Simulation summary

formula & symmetry & theory & volume per atom [Å3/atom] \\
\hline
SbAlO3 & R3m, No. 160 & MACE-MPA-0 (machine-learned potential) & 12.1 \\